Computed values

| crystal | space group | theory | V/N [A^3/atom] |
|---|---|---|---|
| NiZrGe | P-62m, hexagonal | r2SCAN+rVV10 | 15.4 |
| Sc3C2 | C2/m, monoclinic | r²SCAN | 16.0 |
| La2OCl4 | P21/m, monoclinic | r²SCAN | 23.6 |
| MgCa2Ba2Si2N6 | C2/c, monoclinic | r²SCAN | 15.3 |